Within PET-OMat-S (machine-learned potential), HfWO5 (hafnium tungsten oxide) (Pm, no. 6) (-3% biaxial strain in the (010) plane) is found to have a strain energy per atom of 33.70 meV/atom and an average in-plane stress (σ_xx + σ_yy)/2 (tensile > 0) of -12.83 GPa.
Within PET-OMat-S (machine-learned potential), YSc3InN5 (yttrium scandium indium nitride) (Cmmm, no. 65) is found to have a ΔH_f of -1.42 eV per atom.